[optB88-vdW//r2SCAN+rVV10] clean (100) surface of TiN, tricarbonyl(1,3-cyclohexadiene)ruthenium adsorbed on a full inhibitor layer of acetylacetone (enol) (bound by Hacac → C5H7O2* + ½ H2; 3.4 per nm²), 1.78 nm² cell (remark: not checked against measurements; its electronic state is in doubt): molecular adsorption energy (negative if bound) = -0.68 eV